* fcc Ag(111) surface, 9.4 Å film: SCC-DFTB (tight binding) DOS near E$_{F}$ (about ±0.2 eV) 0.358 states/eV per atom
* Y2TaNbO8 [C2], neutral Nb-on-Y antisite (site 2 of 2), 24-atom cell: r²SCAN net magnetic moment of the simulation cell (spin only) 2 μ_B, largest atomic spin magnetic moment 1.409 μ_B
* Ag2PdO2 [Immm], (010) surface, 6.8 Å film: r²SCAN γ$_{surf}$ 0.95 J/m²
* hexagonal WN$_{2}$ [P$\bar{6}$m2]: PET-OMat-S (machine-learned potential) G$_{H}$ 214.8 GPa, Young's modulus E in the Hill approximation 533.8 GPa, Poisson's ratio from the Hill-averaged bulk and shear moduli 0.243, polycrystalline longitudinal sound velocity 7.237 km s⁻¹, polycrystalline shear wave velocity 4.218 km s⁻¹, Debye temperature from elastic wave velocities 652.8 K
* monoclinic HfTi$_{2}$VO$_{8}$ [Cm]: B3LYP theoretical energy band gap 3.04 eV
* tetragonal CdHgI$_{4}$ [P$\bar{4}$m2], point defect $\mathrm{Te_{I}}$ (next to 2 Cd), 25% Te: PBE+D3(BJ) (remark: doubtful) net magnetic moment of the simulation cell (spin only) 0.327 μ_B, largest atomic spin magnetic moment 0.155 μ_B
* face-centered cubic Pt: r²SCAN (remark: doubtful) DOS near E$_{F}$ (about ±0.4 eV) 1.509 states/eV per atom
* D022 TaAl$_{3}$: LAK DOS near E$_{F}$ (about ±0.4 eV) 0.161 states/eV per atom
* monoclinic Sn$_{3}$S$_{4}$Se$_{2}$ [Cm]: PBE+D3(BJ) (remark: doubtful) conduction-band effective mass 0.34 m_e
* L10 TiAl: PBEsol DOS near E$_{F}$ (about ±0.2 eV) 0.928 states/eV per atom, avg. Fermi velocity v$_{F}$ 3.607 10⁵ m/s
* trigonal SnSi$_{3}$(11$\bar{2}$0) surface [P3m1], 8.0 Å film, hydrogen-capped: PBEsol E$_{surf}$ with the bulk solid and H$_{2}$ molecules as reference states 0.133 J/m²
* A15 V$_{3}$Ge, point defect $\mathrm{As_{Ge}}$, 12.5% As: PBEsol lattice parameter a 4.700 Å, mean dopant-site bond length (CN = 12) 2.619 Å, relative change in volume per atom -0.180 %
* rhombohedral GeSb$_{2}$Se$_{4}$ [R3m], point defect $\mathrm{As_{Se}}$ (next to 6 Sb), 1 in 16: rev-vdW-DF2 theoretical max. energy gap near E$_{F}$ 0.264 eV, theoretical HOMO-LUMO gap 0.000 eV
* monoclinic Pb$_{4}$SO$_{3}$ [Pm]: LDA (remark: doubtful: it includes the strain energy of another functional's geometry) enthalpy of mixing ΔH$_{mix}$ from the Pbcm end members PbO and PbS 161.8 meV atom⁻¹
* Bi4TeSe [P-3m1]: optB88-vdW (remark: doubtful: it includes the strain energy of another functional's geometry) enthalpy of formation -0.13 eV atom⁻¹
* rhombohedral MoS$_{2}$, nanosheet, 4 layers: LDA (remark: doubtful) electron affinity (EA) 4.48 eV; vs lab value: MoS2 (P63/mmc): electron affinity 4 eV